Simulation summary

compound & system & functional & remark & reaction energy (each species adsorbed separately) [eV] \\
\hline
the reaction CH2OH* → CHOH* + H* on Ru(10-15) & - & optB88-vdW//rev-vdW-DF2 & not checked against measurements & -0.10 \\
protonation of adsorbed acac by CH$_{3}$CH$_{2}$OH* to form Hacac* and CH$_{3}$CH$_{2}$O* on Mo(110) & Hacac: acetylacetone (enol), acac: acetylacetonate & rev-vdW-DF2 & not checked against measurements & -0.37 \\